First-principles data

crystal, symmetry, case, theory, remark, binding energy (positive if they attract) (Sc_Hf(+1) + Y_Hf(0) → Sc_Hf–Y_Hf(+1)) [eV]
polar orthorhombic hafnium oxide, Pca2_1, defect pair of a Sc dopant on a Hf site and an Y dopant on a Hf site, DFT-HSE06, the host may rearrange around Sc_Hf–Y_Hf(+1); a lower state of Sc_Hf–Y_Hf(+1) may be missing; the host may rearrange around Sc_Hf(+1), 0.70